First-principles data

When MgCd₂ZnTe₄ (space group Pmm2) is calculated with WC, the average electron effective mass is 0.10 mₑ.
When K3AuI2 (space group I4/mmm) is calculated with HISS+SOC, the single-crystal elastic constant C13 is 3.28 GPa, the single-crystal elastic constant C33 is 26.42 GPa, the single-crystal elastic constant C44 is 3.52 GPa, the ν (Hill average) is 0.277, the polycrystalline longitudinal elastic wave velocity vl is 2.288 km/s and the transverse acoustic velocity vT in polycrystalline form is 1.271 km/s.
We ran HSE06 hybrid DFT on In₄SnO₈ (space group C2/m) and found that its theoretical energy band gap is 2.73 eV.
We ran HSE06 hybrid DFT on ZrTaV₄ (space group F4̄3m) and found that its theoretical energy band gap is 0.00 eV.
We ran DFT (PBEsol) on Ti2Pt2GeSi (space group R3m) and found that its average volume per atom is 16.9 Å³/atom.
When Cu₄Si (space group I4̄2m) is calculated with HSE06 hybrid DFT, the frequency of the lowest Γ-point optical mode (negative values denote imaginary frequencies) is 58.75 cm⁻¹.
We ran DFT (PBEsol) on Ti₂MoNbRu₄ (space group P4/mmm) and found that its single-crystal elastic constant C33 is 285.7 GPa, its single-crystal elastic constant C44 is 87.86 GPa, its ν (Hill average) is 0.364, its polycrystalline longitudinal elastic wave velocity vl is 5.998 km/s, its transverse acoustic velocity vT in polycrystalline form is 2.776 km/s and its Debye temperature ΘD from the average sound velocity is 380.8 K.
We ran rev-vdW-DF2 on Sr₃CdS₄ (space group Pm3̄m) and found that its average volume per atom is 26.1 Å³/atom.
We ran HSE06 hybrid DFT on AgInZrSe₃ (space group P2₁/m) and found that its theoretical direct gap Eg,dir is 1.079 eV.
We ran optB88-vdW on LaZnAl (space group Imm2) and found that its density of states within about 0.4 eV of the Fermi energy is 0.621 states/eV per atom.
We ran HSE12s on CoCu2In2 (space group P3m1) (at 16 GPa) and found that its theoretical energy band gap is 0.00 eV.
We ran HSE06 hybrid DFT on CaSiPAs (space group I2₁2₁2₁) and found that its theoretical direct gap Eg,dir is 2.178 eV.
When La₄Al₃Ga (space group Cm) is calculated with DFT (PBEsol), the ρ_calc is 5.291 g/cm3, the average nearest-neighbor distance is 2.911 Å, the unit-cell edge length a is 8.983 Å, the lattice parameter b is 8.512 Å, the c-axis lattice parameter is 6.215 Å and the ∠(a, c) of the conventional cell is 111.1 deg.
When Ta₃ZrN₄ (space group P6̄m2) (with the lattice vectors of Ta₃NbN₄) is calculated with SCAN, the density of states within about 0.2 eV of the Fermi energy is 0.251 states/eV per atom.
When Ca₂InO₃Cl (space group P4/nmm) is calculated with r2SCAN meta-GGA (remark: doubtful), the optical birefringence (extraordinary minus ordinary) is 0.015.
We ran DFT (PBEsol) on Cs4AuHCl2 (space group P2/m) (+1.5% uniaxial strain along [010], other dimensions held) and found that its frequency of the lowest Γ-point optical mode (negative values denote imaginary frequencies) is 24.05 cm⁻¹.